Computed values

r2SCAN gives Zr8W in I4/mmm (+0.5% biaxial strain in the (001) plane) an average volume per atom of 22 Å3/atom.
r2SCAN+rVV10+SOC predicts that CCl3F3Ge in C2/m (+3% uniaxial strain along [100]) has an average volume per atom of 21 Å3/atom.
r2SCAN predicts that CdSnS in P3m1 has an average volume per atom of 24 Å3/atom.
DD-RSH-CAM gives Ag3NbSe3Te in R3m a theoretical minimum direct band gap of 2.978 eV and an optical transition energy (median) of 5.680 eV.
WC gives Sc4C3 in I-43d a theoretical minimum direct band gap of 0.317 eV.
TPSSh predicts that C4H5F3O3 in P-1 (under 3 GPa) has a theoretical energy band gap of 6.2 eV.
GLLB-SC gives NaNCO in R3m a theoretical minimum direct band gap of 8.365 eV.
LDA (VWN) gives antiperovskite Ca3SnO in Pm-3m (under biaxial strain of -0.75% in the (110) plane) a theoretical energy band gap of 0.0 eV.
PBEsol predicts that Lu2ScAlO6 in C2/m (uniaxial strain ε = +1.5% along [010]) has a theoretical minimum direct band gap of 3.857 eV.
M11 gives ZnHgSSe in P3m1 a theoretical minimum direct band gap of 5.574 eV.
SOGGA gives Ga5Al2As3Sb4 in R3m an average volume per atom of 26 Å3/atom.
HSE06 predicts that GaAl3P3As in P3m1 has an E_f of -0.6 eV atom⁻¹.